Simulation summary

r²SCAN+rVV10 predicts that the etch step (*C)2(*CH)CH + HCl(g) → (*C)2(*CH)CCl + H2(g) (HCl replacing H) on C(100)-(2×1):H diamond with one H per dimer C (1.01 nm² cell) has a change in outward dipole moment per cell from the initial surface to the transition state of -1.33 e Å, a Hirshfeld charge on the reacting C atom at the transition state of 0.13 e, a Hirshfeld charge on the reacting Cl atom at the transition state of -0.41 e and an outward dipole difference per cell, μ<sub>final</sub> − μ<sub>initial</sub>, between the surfaces after and before the step, with any gaseous product desorbed of -0.23 e Å.
r²SCAN+rVV10 predicts that the etch step (*Si)(*SiH)2Si• + SF6(g) → (*Si)(*SiH)2SiF + SF5(g) (the dangling bond taking F from SF6) on Si(110), with one H on each top Si atom (1.25 nm² cell) has a change in outward dipole moment per cell from the initial surface to the transition state of -0.22 e Å, a Hirshfeld charge on the reacting Si atom at the transition state of 0.08 e, a Hirshfeld charge on the reacting S atom at the transition state of 0.61 e, a Hirshfeld charge on the reacting F atom at the transition state of -0.14 e and an outward dipole difference per cell, μ<sub>final</sub> − μ<sub>initial</sub>, between the surfaces after and before the step, with any gaseous product desorbed of -0.09 e Å.
r²SCAN+rVV10 predicts that the etch step CHF3(g) → CF2 (near the surface, with no covalent bond to it) + F (on 1 Ga) + H (on 1 N) (CHF3 breaking its C-F bond) on bare GaN(10-10) slab (0.99 nm² cell) (remark: other bonds change too) has a change in outward dipole moment per cell from the initial surface to the transition state of -0.15 e Å.
r²SCAN+rVV10 gives the etch step (*N)2(*NH)SiH + HCl(g) → (*N)(*NH)SiHCl + *NH (HCl breaking the Si-N back bond (to *N)) on β-Si<sub>3</sub>N<sub>4</sub>(0001) with 6.0 NH and 6.0 Si-H per nm² (1.50 nm² cell) a change in surface-normal dipole per cell with products adsorbed vs. the pre-reaction surface (outward positive) of -0.39 e Å.